First-principles data

With optB86b-vdW, we obtain for ruthenium (Ru) (remark: without LO-TO splitting) a highest phonon wavenumber at q = 0 (without LO–TO splitting) of 260 cm-1.